defect pyrochlore AgTaO₃ by r²SCAN → ν_VRH 0.291, longitudinal sound velocity vl (polycrystalline) 5.454 km/s, vt (polycrystal) 2.962 km/s, θD^el 406.9 K
CsRb₂VF₇ (P4/mbm, tetragonal) by PBE+U → unit-cell parameter a 8.448 Å, unit-cell parameter c 6.018 Å